DFT results

In the lab, CrTe (P63/mmc) shows a saturation moment per atom of 1.2 μB (hexagonal pyrrhotite structure, 0 K). When NiAs-type CrTe (P63/mmc) is calculated with r2SCAN+SOC, the magnetic moment per atom is 2.00 μ_B/atom.